Simulation summary

triclinic Br10NiY6 [P-1], Br-site Te (site 4 of 5), 1 out of 20 | hybrid DFT (HSE06) | substitution energy 1.48 eV
tetragonal Mg2Pt9Ru [P4/mmm], Ru-site Fe, 1 out of 4 | PET-OMat-S (machine-learned potential) | substitution energy -1.15 eV
orthorhombic Ca2PPt [Amm2], (0 1 0)-oriented surface, 8.6 Å thick | DFT (r2SCAN) | density of states within about 0.2 eV of the Fermi level 0.440 states/eV per atom
trigonal AlAs3GaIn [P3m1], (11-20)-oriented surface, 4.1 Å thick | DFT (r2SCAN) | electron affinity 3.55 eV
tetragonal AsBr5Cs2 [I4mm], neutral missing Br atom (site 2 of 2), simulation box of 32 atoms | mBEEF | net spin moment of the cell 0.995 μB | largest spin moment on one atom 0.428 μB
monoclinic Hf2NiSi2 [C2/m], neutral interstitial H, simulation box of 30 atoms | hybrid DFT (HSE06) (remark: doubtful: the average over energy may be far from the value at the Fermi level itself, and can even change the other way) | density of states within about 0.4 eV of the Fermi level 0.357 states/eV per atom
InAl5N3P3 [P3m1], C substituting for N (site 1 of 3), 1 in 12 | DFT (r2SCAN) (remark: doubtful) | substitution energy 1.56 eV
trigonal Ba3O9TaZr2 [P-3m1], Zr-site Hf, 1 out of 4 | DFT (PBEsol) | density of states within about 0.4 eV of the Fermi level 0.181 states/eV per atom
tetragonal CsNa2S4Ta [I-42m] | hybrid DFT (HSE06) | calculated band gap 3.57 eV
CrB-type BNi, B-site S, 1 out of 12 | r2SCAN+rVV10 | density of states within about 0.4 eV of the Fermi level 0.377 states/eV per atom
cubic NbNi4Rh [F-43m], Rh-site Pd, 1 out of 4 | DFT (r2SCAN) (remark: doubtful: a missing or small moment may come from starting with too little spin, or none) | density of states within about 0.4 eV of the Fermi level 1.016 states/eV per atom
TaRuCo [P63/mmc], neutral Ta vacancy, 36-atom cell, from the pure elements | AM05 (remark: doubtful: it includes the strain energy of another functional's geometry) | formation energy 3.36 eV